Calculated properties

the Mo2N (fcc metal with ordered N in half of its octahedral holes)(001) / fcc Rh(111) junction (listed from the bottom up, matched at 5:15 surface cells, strained by up to 1.9%, each crystal's close-packed rows turned from the last one's by 4°) was studied in LAK + Landauer transport (remark: the same calculation in r2SCAN missed its lab check on sharp joins of pure metals; an idealized interface; may not be converged), where its specific resistance equals 1.86 fΩ m², its mean electron reflection probability (incident from the lower Mo2N) equals 54.2 %, its mean electron reflection probability (incident from the upper Rh) equals 83.6 % and its Landauer conductance per area equals 0.3701 ×10¹⁵ S/m².

the Σ75 (7-51)[11-2] symmetric tilt grain boundary in rock-salt TaC was studied in LAK + Landauer transport (remark: the same calculation in r2SCAN missed its lab check on pure metals' clean boundaries; a lower structure may exist), where its specific resistance equals 1.44 fΩ m², its mean electron reflection probability equals 61.0 % and its Landauer conductance per area equals 0.4236 ×10¹⁵ S/m².

the bcc Mo(110) / Ca-terminated CrB-type CaSi(010) junction (listed from the bottom up, matched at 15:6 surface cells, strained by up to 0.5%, each crystal's close-packed rows turned from the last one's by 19°) was studied in LAK + Landauer transport (remark: the same calculation in r2SCAN missed its lab check on sharp joins of pure metals; an idealized interface; a layer is distorted or partly rebuilt; may not be converged; sensitive to the cell, as the crystal has few channels; a lower structure may exist), where its specific resistance equals 19.2 fΩ m², its mean electron reflection probability (incident from the upper CaSi) equals 69.8 % and its Landauer conductance per area equals 0.04310 ×10¹⁵ S/m².

Within PBEsol + Landauer transport, the C40 VSi2(0001) / 4 atomic planes of hcp Ru(0001) / C40 VSi2(0001) junction (listed from the bottom up, matched at 1:3:1 surface cells, strained by up to 2.2%, close-packed rows parallel) (remark: the same calculation in r2SCAN missed its lab check on sharp joins of pure metals; an idealized interface) is found to have a specific resistance of 3.99 fΩ m².